Computed values

Compound; Space group; Functional; Result
KI₄Br; P1̄; r2SCAN+rVV10; enthalpy of formation -0.59 eV atom⁻¹
ordered Hf₀.₇₅Ti₀.₂₅Ir₃; P4/mmm; DFT-r2SCAN; "400–700 nm absorption cross section per volume of a sphere in water in the small-particle limit 9.2 μm²/μm³; 700–1350 nm absorption cross section per volume of a sphere in water in the small-particle limit 5.3 μm²/μm³"
Fe₃Co₄Al; P4/mmm; DFT-r2SCAN; bulk modulus B 203 GPa
Ce2PuN2Se2; C2/m; DFT-r2SCAN; net spin moment 0.86 Bohr magnetons per atom
BiInCl₆; C2; r2SCAN shifted to the HSE06 gap with spin–orbit coupling; "absorption threshold for vertical transitions at α = 1 μm⁻¹ 3.85 eV; calculated absorption onset relative to the band gap 0.07 eV; absorption threshold for vertical transitions at α = 10 μm⁻¹ 3.86 eV; coefficient of direct absorption for 589 nm light 0.00 per μm; ideal solar cell efficiency for a 0.5 μm thick absorber with direct absorption only 0.2 %"
RbK3(SeO3)2; P-3; DFT-r2SCAN; "principal component of the electric field gradient at the rubidium site -4.08 ×10²¹ V/m²; quadrupole asymmetry parameter for rubidium 0.00; magnitude of e²qQ/h at the Rb site 13.2 MHz; max. NQR freq. (Rb) 6.58 MHz; principal component of the electric field gradient at the selenium site -32.8 ×10²¹ V/m²; quadrupole asymmetry parameter for selenium 0.00"
Zr₂CoGa₈; P4/mmm; DFT-r2SCAN; "Zr 4d PDOS per atom integrated over occupied states 3.3; Zr 4d-band center vs. E_F (occupied states) -2.97 eV; Co 3d PDOS per atom integrated over occupied states 8.0; Co 3d-band center vs. E_F (occupied states) -2.02 eV; Ga 4s PDOS per atom integrated over occupied states 1.0; Ga 4s-band center vs. E_F (occupied states) -7.00 eV"
SrYbCd₂Bi₄; I4mm; r2SCAN+rVV10; average interband dielectric loss factor ε″ over the 800–2500 nm band 19
Ca₂Cu₂Zn₃; C2/m; DFT-r2SCAN; "nearest-neighbour Cu–Zn distance 2.47 Å; nearest-neighbour Ca–Cu distance 2.88 Å"
PtAu; R3̄m; DFT-r2SCAN; enthalpy of formation 0.03 eV atom⁻¹
Sr₃Pt₂Sn₄; C2/m; DFT-r2SCAN; "mean Bader atomic volume of strontium 19.1 Å³; mean Bader atomic volume of platinum 32.3 Å³; mean Bader atomic volume of tin 30.2 Å³"
V12CrSn3; Pmmm; DFT-r2SCAN; "C11 263 GPa; C12 59.9 GPa; C13 74.3 GPa; C22 224 GPa; C23 71.6 GPa; C33 260 GPa"